Calculated properties

Cd4SeS3 [I-42m] / r2SCAN, without spin-orbit coupling, over all directions / CBM effective mass: 0.15 m_e
trigonal MoSeS [P-3m1] / HSE06 with spin-orbit coupling where it matters, over all directions / CBM effective mass: 0.65 m_e
tetragonal Ga2ZnSiN4 [I-42m] / HSE06 with spin-orbit coupling where it matters, over all directions / CBM effective mass: 0.27 m_e
rhombohedral Al4GaAs5 [R3m] / HSE06 with spin-orbit coupling where it matters, over all directions / CBM effective mass: 0.30 m_e
rhombohedral HgP4 [R-3m] / HSE06 with spin-orbit coupling where it matters, over all directions / CBM effective mass: 0.09 m_e
Zn2InOF5 [P21] / r2SCAN+rVV10, without spin-orbit coupling, over all directions / CBM effective mass: 0.39 m_e
Ca2OBr2 [P21/c] / r2SCAN, without spin-orbit coupling, over all directions / CBM effective mass: 0.38 m_e
rhombohedral AlB4P4N [R3m] / HSE06 with spin-orbit coupling where it matters, over all directions / CBM effective mass: 0.40 m_e
monoclinic Ge2SeS [P2_1/m], carriers: electrons / HSE06 with spin-orbit coupling where it matters, over all directions / CBM effective mass: 0.48 m_e
tetragonal InO4N [I-4], carriers: electrons / HSE06 with spin-orbit coupling where it matters / CBM effective mass: 0.72 m_e
monoclinic Se2S [P2_1/c] / r2SCAN, without spin-orbit coupling, over all directions / CBM effective mass: 0.85 m_e
monoclinic Zn4HgTe5 [P2_1], carriers: both / HSE06 with spin-orbit coupling where it matters, over all directions / CBM effective mass: 0.11 m_e
SrCdO2 [P3m1] / HSE06 with spin-orbit coupling where it matters, over all directions / CBM effective mass: 0.34 m_e
chalcopyrite BeSiAs2 / HSE06 with spin-orbit coupling where it matters, over all directions / CBM effective mass: 0.36 m_e
Sr3GeO [Pnma], carriers: both / HSE06 with spin-orbit coupling where it matters / CBM effective mass: 0.26 m_e
ScInSe2 [R-3m] / HSE06 with spin-orbit coupling where it matters, over all directions / CBM effective mass: 0.84 m_e
orthorhombic InSiPS [Cmc2_1] / HSE06 with spin-orbit coupling where it matters, over all directions / CBM effective mass: 0.41 m_e
BeGaAsTe [P3m1], carriers: electrons / HSE06 with spin-orbit coupling where it matters, over all directions / CBM effective mass: 0.17 m_e
cubic Sn2Ba3O5S2 [I2_13] / r2SCAN+rVV10, without spin-orbit coupling, over all directions / CBM effective mass: 0.41 m_e
cubic TiPbRa2O6 [Fm-3m] / r2SCAN, without spin-orbit coupling, over all directions / CBM effective mass: 0.38 m_e
orthorhombic InBiS3 [Pnma], carriers: electrons / HSE06 with spin-orbit coupling where it matters, over all directions / CBM effective mass: 0.57 m_e
trigonal Tl6Ge2O7 [P-3] / HSE06 with spin-orbit coupling where it matters / CBM effective mass: 0.41 m_e
orthorhombic BeZn5Se4Br4 [P222] / DFT-r2SCAN / CBM effective mass: 0.30 m_e
rhombohedral MnCoPb2O6 [R3] / r2SCAN+U, without spin-orbit coupling, over all directions / CBM effective mass: 1.21 m_e